DFT results

According to r²SCAN ΔSCF on r²SCAN+rVV10 geometries, an F atom (bonded to W, and to Hf of the surface) of intact adsorbed WF6 on fluorinated monoclinic HfO2(-111) surface (18.3 F/nm²) (coverage 0.76 × 10¹⁴ cm⁻²) (remark: not checked against measurements; the surface is metastable, as it has a lower form; a bond of the surface opens) has a F 1s core-level shift (CLS) from the line of F bound to W in gas-phase WF6 of 0.03 eV, a F 1s CLS in the initial-state approximation, relative to F bonded to W in isolated WF6 molecules of 1.13 eV and an electronic relaxation part of the fluorine 1s XPS shift, referenced to F attached to W in WF6 vapour of -1.10 eV.